DFT results

Q: What does G0W0 from r2SCAN give for β-beryllium hydroxide?
A: The calculated min. direct gap (G0W0, incl. SOC) is 9.09 eV and the smallest vertical gap minus band gap by single-shot GW including spin-orbit effects is 0.00 eV.

Task: estimate the G0W0 from r2SCAN (with r2SCAN's spin-orbit coupling added) result for potassium hexabromoselenate (space group P-3, #147).
Answer: calculated min. direct gap (G0W0, incl. SOC) 3.37 eV and smallest vertical gap minus band gap by single-shot GW including spin-orbit effects 0.21 eV

Task: estimate the G0W0 from r2SCAN (with r2SCAN's spin-orbit coupling added) result for TlPbBiF₆ (space group P-3, #147).
Answer: calculated min. direct gap (G0W0, incl. SOC) 5.38 eV and smallest vertical gap minus band gap by single-shot GW including spin-orbit effects 0.00 eV

Q: What does G0W0 from r2SCAN (with r2SCAN's spin-orbit coupling added) give for BiCdO₂Br (space group Cmcm, #63)?
A: The calculated min. direct gap (G0W0, incl. SOC) is 3.12 eV and the smallest vertical gap minus band gap by single-shot GW including spin-orbit effects is 0.00 eV.

Task: estimate the G0W0 from r2SCAN (with r2SCAN's spin-orbit coupling added) result for Sr₂LuF₇ (space group I4mm, #107).
Answer: calculated min. direct gap (G0W0, incl. SOC) 9.93 eV and smallest vertical gap minus band gap by single-shot GW including spin-orbit effects 0.03 eV

Q: What does G0W0 from r2SCAN (with r2SCAN's spin-orbit coupling added) give for delafossite LuAgO₂ (space group R-3m, #166)?
A: The calculated min. direct gap (G0W0, incl. SOC) is 4.57 eV and the smallest vertical gap minus band gap by single-shot GW including spin-orbit effects is 0.68 eV.

Task: estimate the G0W0 from r2SCAN (with r2SCAN's spin-orbit coupling added) result for Tl2TeBr6 (space group Fm-3m).
Answer: calculated min. direct gap (G0W0, incl. SOC) 3.21 eV and smallest vertical gap minus band gap by single-shot GW including spin-orbit effects 0.31 eV

Task: estimate the G0W0 from r2SCAN (with r2SCAN's spin-orbit coupling added) result for zinc aluminum telluride (space group I-4, #82).
Answer: calculated min. direct gap (G0W0, incl. SOC) 2.77 eV and smallest vertical gap minus band gap by single-shot GW including spin-orbit effects 0.09 eV

Task: estimate the G0W0 from r2SCAN (with r2SCAN's spin-orbit coupling added) result for indium(I) iodide (space group Cmcm, #63).
Answer: calculated min. direct gap (G0W0, incl. SOC) 2.00 eV and smallest vertical gap minus band gap by single-shot GW including spin-orbit effects 0.13 eV

Q: What does G0W0 from r2SCAN (without spin-orbit coupling, for such light atoms) give for β-lithium orthovanadate?
A: The calculated min. direct gap (G0W0, incl. SOC) is 7.05 eV and the smallest vertical gap minus band gap by single-shot GW including spin-orbit effects is 0.07 eV.

Q: What does G0W0 from r2SCAN (with r2SCAN's spin-orbit coupling added) give for LiBaAs7 (space group Ama2)?
A: The calculated min. direct gap (G0W0, incl. SOC) is 1.86 eV and the smallest vertical gap minus band gap by single-shot GW including spin-orbit effects is 0.24 eV.

Q: What does G0W0 from r2SCAN (with r2SCAN's spin-orbit coupling added) give for cesium tetrafluoroaurate (space group Pm-3m, #221)?
A: The calculated min. direct gap (G0W0, incl. SOC) is 7.75 eV and the smallest vertical gap minus band gap by single-shot GW including spin-orbit effects is 0.00 eV.